When interstitial N in SnGe7Te8 (R3m) is calculated with the study of a defect (r2SCAN+rVV10, against HSE06's band edges), the defect formation energy E_f (EF at midgap, most favorable chemical potentials) is 2.34 eV and the formation energy of the interstitial with the Fermi level at midgap, referenced to the pure element is 1.31 eV.

When a Tl_{Cd} center in ordered CdTe0.5Se0.5 (P-4m2, no. 115) is calculated with the study of a defect (r2SCAN+rVV10, against HSE06's band edges, with one trapped carrier's self-interaction removed), the defect formation energy E_f (EF at midgap, most favorable chemical potentials) is 0.44 eV.

When a Bi_{S} center in copper cadmium aluminum sulfide (CuCdAlS3) (Cm, no. 8) is calculated with the study of a defect (r2SCAN, against HSE06's band edges), the defect formation energy E_f (EF at midgap, most favorable chemical potentials) is 2.03 eV.

When a Si_{Te} center in ordered MgTe0.5Se0.5 (R3m, no. 160) is calculated with the study of a defect (r2SCAN+rVV10, against HSE06's band edges), the defect formation energy E_f (EF at midgap, most favorable chemical potentials) is 2.53 eV.

When a Cd_{i} center in magnesium cadmium telluride (MgCd2Te3) (Cc, no. 9) is calculated with the study of a defect (r2SCAN+rVV10, against HSE06's band edges), the defect formation energy E_f (EF at midgap, most favorable chemical potentials) is 1.28 eV and the formation energy of the interstitial with the Fermi level at midgap, referenced to the pure element is 1.28 eV.

When an In_{Si} center in CdZnSi2As4 (I-4, no. 82) is calculated with the study of a defect (r2SCAN, against HSE06's band edges), the defect formation energy E_f (EF at midgap, most favorable chemical potentials) is 0.14 eV and the E_form (lowest-energy defect site, midgap EF, growth conditions favouring the defect) is 0.14 eV.

When a Fe_{i} center in indium sulfide (InS) (I4/mmm, no. 139) is calculated with the study of a defect (r2SCAN, against HSE06's band edges), the defect formation energy E_f (EF at midgap, most favorable chemical potentials) is 0.62 eV and the formation energy of the interstitial with the Fermi level at midgap, referenced to the pure element is 0.62 eV.

We ran the study of a defect (r2SCAN+rVV10, against HSE06's band edges) on a Be_{C} center in C6H12O (Pc, no. 7) and found that its defect formation energy E_f (EF at midgap, most favorable chemical potentials) is 3.27 eV.

We ran the study of a defect (r2SCAN, against HSE06's band edges) on a Co_{Al} center in zinc-blende AlP (F-43m, no. 216) and found that its defect formation energy E_f (EF at midgap, most favorable chemical potentials) is 1.78 eV.

We ran the study of a defect (r2SCAN+rVV10, against HSE06's band edges) on a Ga_{i} center in alpha-As2Te3 (C2/m, no. 12) and found that its defect formation energy E_f (EF at midgap, most favorable chemical potentials) is 1.66 eV and its formation energy of the interstitial with the Fermi level at midgap, referenced to the pure element is 0.68 eV.

When an As_{S} center in Ag2HgGeTe2S2 (C2, no. 5) is calculated with the study of a defect (r2SCAN+rVV10, against HSE06's band edges), the defect formation energy E_f (EF at midgap, most favorable chemical potentials) is 0.74 eV.

When a Li_{i} center in thortveitite-type In2Si2O7 is calculated with the study of a defect (r2SCAN, against HSE06's band edges, with one trapped carrier's self-interaction removed), the defect formation energy E_f (EF at midgap, most favorable chemical potentials) is -0.16 eV and the formation energy of the interstitial with the Fermi level at midgap, referenced to the pure element is -2.26 eV.

When an In_{Si} center in Ge4SiSe6 (Cc, no. 9) is calculated with the study of a defect (r2SCAN+rVV10, against HSE06's band edges), the defect formation energy E_f (EF at midgap, most favorable chemical potentials) is 0.26 eV.

When a Na_{i} center in magnesium mercury cadmium selenide (MgHg2CdSe4) (I-42m, no. 121) is calculated with the study of a defect (r2SCAN+rVV10, against HSE06's band edges), the defect formation energy E_f (EF at midgap, most favorable chemical potentials) is 0.18 eV and the formation energy of the interstitial with the Fermi level at midgap, referenced to the pure element is -1.60 eV.

When a F_{i} center in LiNbO3-type ZnSnO3 is calculated with the study of a defect (r2SCAN, against HSE06's band edges), the defect formation energy E_f (EF at midgap, most favorable chemical potentials) is 3.12 eV and the interstitial incorporation energy of fluorine from its elemental phase, with the Fermi level at the centre of the band gap is 0.32 eV.

We ran the study of a defect (r2SCAN, against HSE06's band edges, with one trapped carrier's self-interaction removed) on a Na_{Ca} center in barium calcium oxide (BaCa2O3) (P-3m1, no. 164) and found that its defect formation energy E_f (EF at midgap, most favorable chemical potentials) is -0.32 eV.